compound	space group	method	remark	heat of formation [eV atom⁻¹]
MgLaSn	I4/mmm	AM05	doubtful: it includes the strain energy of another functional's geometry	-0.63
ScMgNO	P4/mmm	TM	-	-2.35
CuAuPd2	P4/mmm	LDA	-	-0.08
PbCoFe2	F-43m	BEEF-vdW	-	0.38
Al3NiTi2	R-3m	PBEsol	-	-0.48
VTi2C2Si	P6_3mc	PET-OMAD-S (machine-learned potential)	-	-0.84
ordered Sr0.5Ca0.5O2	P2/c	PBEsol	-	-2.02
Sb3Al2P3As2	Imm2	HSE06	-	0.03
Nb2ZrHfSi2	I4mm	LDA	-	-0.77
ordered Zr0.75Ti0.25Si	Cm	PBEsol	doubtful: it relaxed to a cell whose proportions differ from the given one's by over 8%	-0.95
In2Ga2Al3As7	R3m	LDA	doubtful: it includes the strain energy of another functional's geometry	-0.32
ZnCd3S2Se2	R3m	MS-PBEl	-	-0.60